Calculated properties

When quicklime (CaO) in Fm-3m (under (001)[110] shear, all other stress components relaxed) is calculated with r²SCAN (remark: this method missed its lab check), the τ_ideal (true shear stress, first peak) is 13.6 GPa and the ideal-strength-to-shear-modulus ratio is 0.171.
We ran r²SCAN on a Ga atom (with a share of the trapped electrons; neighbours O at 1.86, 1.88 and 2.03 Å; nearest metal Ga at 2.39 Å; 1.89 Å from the defect) at an O vacancy (charge 0; the missing O was bonded to 3 Ga; nearest metals Ga at 1.4 Å, Ga at 1.9 Å, Ga at 2.7 Å, Zn at 3.2 Å and Ga at 3.5 Å) in amorphous Ga-Zn mixed oxide with a molar Ga-to-Zn ratio of 2:1 (remark: not checked against measurements; a learned potential made the glass; with the core hole its sign may differ) and found that its initial-state Ga 1s core-level binding energy shift relative to the Ga average in the defect-free film is -0.23 eV and its defect-induced initial-state shift in the Ga 1s binding energy of the same atom is -0.64 eV.
When Zn/Mo-codoped ZrO2 in the antipolar Pbca phase, 3.12 cation% Zn and 3.12 cation% Mo (zero external stress, random alloy modelled by one Zr30ZnMoO64 SQS) is calculated with r²SCAN (remark: not checked against measurements), the energy relative to the polar orthorhombic Pca2_1 phase is -7.7 meV per formula unit.
We ran DD-PBE0 on HSE06 geometries on C on the O site adjacent to Ta on the Hf site in monoclinic hafnia (charge +2, spin 1/2, on the O site with 3 Hf at a mean 2.08 Å, about C1 symmetry, nucleus: Ta with 6 O at 1.98 to 2.19 Å and 1 C at 2.05 Å, part of the defect, 2.05 Å from the atom with the most spin) (remark: transition-metal guests' couplings missed their lab check; much of the isotropic part may be the PAW potential's error; the PAW potential made test molecules' isotropic parts too large; the orbital term is left out, and may be large; the isotropic part lacks core polarization) and found that its ¹⁸¹Ta isotropic hyperfine constant a is -11.2 MHz.
When Ge on the Si site adjacent to Hf on the Si site in α-quartz silica (charge -1, spin 1/2, about C1 symmetry, nucleus: Si with 4 O at 1.59 to 1.64 Å, 3.08 Å from the atom with the most spin) is calculated with DD-PBE0 on HSE06 geometries (remark: a lower, rearranged state exists; the isotropic part lacks core polarization), the isotropic hyperfine constant a(²⁹Si) is -15.6 MHz and the anisotropic HF interaction constant b for ²⁹Si (defined by A∥ = a + 2b) is -2.13 MHz.
When an In atom (neighbours O at 2.11, 2.18, 2.21, 2.21, 2.22 and 2.53 Å; nearest metal Zn at 2.91 Å; 3.64 Å from the defect) at an O vacancy with one H 3.6 Å away (charge 0; as H on metal; the missing O was bonded to 2 In and 2 Zn; the metals nearest to the vacant site are In at 1.9 Å, In at 2.2 Å, Zn at 2.3 Å, Zn at 2.5 Å and In at 3.5 Å) in amorphous indium gallium zinc oxide with an atomic ratio of In:Ga:Zn = 1:1:4 is calculated with r²SCAN (remark: a learned potential made the glass; it may ionize in a larger cell; this form is never the stable one in HSE06), the local s spin magnetization inside the PAW sphere is 0.001 electrons, the α minus β p-electron population in the atom's PAW sphere is 0.001 electrons and the on-site d spin population (PAW sphere) is 0.000 electrons.
When an extra La atom in amorphous Ta40W35Si25 (relaxed from the largest voids, mean over sites) is calculated with r²SCAN (remark: a learned potential made the glass), the net atomic charge of La at its resting site from Bader analysis is 0.86 e, the volume of the Bader basin of La at its resting site is 19.6 Å³, the atomic magnetic moment of La at a local energy minimum is 0 μ_B and the nearest-neighbor distance of La in the relaxed structure is 2.74 angstrom.
When CH3CH(CH3)OH* dissociation to CH3CH(CH3)O* + H* on (CH3)3CN/Mo(110) with 2.9 (CH3)3CN species/nm² (A = 1.75 nm²) is calculated with harmonic transition-state theory on r2SCAN+rVV10//rev-vdW-DF2 (remark: the same calculation in rev-vdW-DF2 missed its lab check on clean surfaces' barriers; may be too fast, as any rise to the separated fragments isn't counted), the log10 of the forward rate constant in s⁻¹ at 200 °C is 12.0, the log10 of the forward rate constant in s⁻¹ at 300 °C is 12.1 and the log10 of the forward rate constant in s⁻¹ at 400 °C is 12.1.
We ran PBEsol at r2SCAN's lattice on Sc on the Si site adjacent to the O interstitial in 4H-silicon carbide in P63mc (4H polytype, charge +1, C1 but nearly Cs symmetry, local vibrational mode: the 2nd highest of 2, mostly of atoms other than the defect's O) (remark: the ground state's spin is unsure; may lie within the host's longitudinal optical band) and found that its harmonic frequency ω is 937 1/cm.
When the reaction Hf* + 4 F* + 3 H2O(g) → Hf vacancy + HfF(OH)3(g) + 3 HF(g) at a top Hf atom (originally bonded to 6 F) on (100)-oriented HfF4 surface (cell area 1.52 nm²) is calculated with r2SCAN+rVV10 (remark: this method missed its lab check on which materials etch), the ΔE_rxn per atom removed (overall reaction) is 5.26 eV.
We ran r2SCAN with half a core hole on an O atom (neighbours Zn at 1.86 Å (which has 3 O), In at 2.15 Å (6 O), In at 2.17 Å (6 O), In at 2.31 Å (5 O); 2.54 Å from the defect) at an O vacancy (charge 0; the missing O was bonded to 2 In, 1 Ga and 1 Zn; nearest metals Ga at 1.7 Å, In at 2.1 Å, In at 2.4 Å, Zn at 2.7 Å and Zn at 2.9 Å) in amorphous In-Ga-Zn oxide (In:Ga:Zn = 2:1:3) (1 eV broadening, energy scale calibrated to ZnO's measured peak) (remark: such values missed their lab check; a learned potential made the glass; it may ionize in a larger cell) and found that its O K-edge onset energy (σ = 0.25 Mb) is 531.49 eV, its centre of gravity of the oxygen K-edge X-ray absorption spectrum over 528–548 eV is 538.65 eV, its energy position of peak 1 of 3 in the O K-edge X-ray absorption near-edge structure is 534.0 eV, its energy position of oxygen K-edge XANES peak 2 of 3 is 536.8 eV and its O K-edge absorption peak energy (3rd of 3 peaks) is 541.3 eV.
When the etch step (*Si)3SiBr + NH3(g) → (*Si)3Si(NH2) + HBr(g) (NH3 replacing Br) on Si(111), with one Br on each top Si atom (1.15 nm² cell) is calculated with HSE06-D3(BJ)//r2SCAN+rVV10 (remark: r2SCAN+rVV10 missed its lab check on barriers), the activation barrier relative to the adsorbed reactants is 1.45 eV, the relative TS energy (separated reactants = 0) is 1.30 eV, the activation energy of the reverse reaction starting from the adsorbed products is 1.13 eV and the effective barrier (largest energy rise from an earlier to a later state along the pathway, including desorption) is 1.45 eV.